compound & symmetry & experiment & method & result \\
\hline
CaAg2(O2)Br2 & C2/m & - & r²SCAN+rVV10 & shear modulus μ 18 GPa; elastic modulus 48 GPa \\
ErCl3 & C2/m & density 3.77 g/cm³ & r²SCAN+rVV10 & mass density 3.92 g cm⁻³; E_compound − E_competing phases 12 meV atom⁻¹ \\